DFT results

vdW-DF3-opt2 gives Li3Ag2H3 (lithium silver hydride) (I4/mmm) a net spin moment of 0.00 Bohr magnetons per atom.

r2SCAN meta-GGA gives ScTe (Fm-3m) a net spin moment of 0.00 Bohr magnetons per atom.

r2SCAN meta-GGA predicts that PrPtSb (F-43m) (remark: 4f moments left out) has a net spin moment of 0.00 Bohr magnetons per atom.

r2SCAN meta-GGA predicts that SrMnAsF (P4/nmm) has a net spin moment of 0.00 Bohr magnetons per atom.

HSE06 hybrid DFT predicts that Hg2MoTe2O8 (C2/c) has a net spin moment of 0.00 Bohr magnetons per atom.

r2SCAN meta-GGA gives RbNH2SO3 (Pbca) a net spin moment of 0.00 Bohr magnetons per atom.

r2SCAN meta-GGA predicts that MgRh4ZnBi2 (P4/mmm) has a net spin moment of 0.00 Bohr magnetons per atom.

r2SCAN meta-GGA gives ZnMoTeO6 (P21212) a net spin moment of 0.00 Bohr magnetons per atom.

r2SCAN meta-GGA predicts that NaHoIn8 (Amm2) (remark: 4f moments left out) has a net spin moment of 0.00 Bohr magnetons per atom.

r2SCAN+rVV10 predicts that YAlH6 (R-3m) has a net spin moment of 0.00 Bohr magnetons per atom.

r2SCAN meta-GGA gives Rh2InAl intermetallic (Fm-3m) a net spin moment of 0.00 Bohr magnetons per atom.

r2SCAN+rVV10 predicts that Li3Ca2SbO6 (C2/m) has a net spin moment of 0.00 Bohr magnetons per atom.

r2SCAN+D4 predicts that ThTe2 (P4/nmm) has a net spin moment of 0.00 Bohr magnetons per atom.

r2SCAN meta-GGA predicts that Lu3InO6 (lutetium indium oxide) (R-3) has a net spin moment of 0.00 Bohr magnetons per atom.

r2SCAN meta-GGA predicts that ilmenite FeTiO3 (R-3) has a net spin moment of 0.80 Bohr magnetons per atom.

r2SCAN+rVV10 predicts that RbSnCl2F (Cmcm) has a net spin moment of 0.00 Bohr magnetons per atom.

r2SCAN meta-GGA gives Rh4ZnB3 (rhodium zinc boride) (Pmmm) a net spin moment of 0.00 Bohr magnetons per atom.

DFT (PBE) gives CuScTe2 (copper scandium telluride) (P63mc) a net spin moment of 0.00 Bohr magnetons per atom.

r2SCAN+rVV10 gives Ge3TeI2Br2 (C2) a net spin moment of 0.00 Bohr magnetons per atom.

DFT (PBEsol) predicts that SrBrCl (P4/nmm) has a net spin moment of 0.00 Bohr magnetons per atom.

HSE06+D3 predicts that LaMg2I7 (Cmcm) has a net spin moment of 0.00 Bohr magnetons per atom.

r2SCAN+rVV10 predicts that NaSr2IO6 (R-3) has a net spin moment of 0.00 Bohr magnetons per atom.

r2SCAN meta-GGA predicts that KNO3 (C2/c) has a net spin moment of 0.00 Bohr magnetons per atom.

DFT (PBE) gives Li2MgGa (F-43m) a net spin moment of 0.00 Bohr magnetons per atom.